Calculated properties

According to r²SCAN+rVV10, antipolar orthorhombic (Pbca) HfO2 with Bi on 12.5% of the cation sites and compensating vacancies on 3.12% of the O sites (stress-free, one quasi-random Hf28Bi4O62 cell) has an average effective coordination number of Bi of 5.6, a mean bond distance of Bi to its bonded neighbours of 2.283 Å, an average effective coordination number of Hf of 6.6, a mean bond distance of Hf to its bonded neighbours of 2.128 Å, an average effective coordination number of O of 3.3 and a mean bond distance of O to its bonded neighbours of 2.137 Å.

According to r²SCAN+rVV10, monoclinic Hf0.5Zr0.5O2, space group P21/c, doped with bismuth (12.5% of cation sites) and containing 3.12% compensating oxygen vacancies (zero stress, one Hf14Zr14Bi4O62 special quasirandom structure (SQS)) has an average effective coordination number of Bi of 5.2, a mean bond distance of Bi to its bonded neighbours of 2.255 Å, an average effective coordination number of Hf of 6.4, a mean bond distance of Hf to its bonded neighbours of 2.116 Å, an average effective coordination number of Zr of 6.5 and a mean bond distance of Zr to its bonded neighbours of 2.135 Å.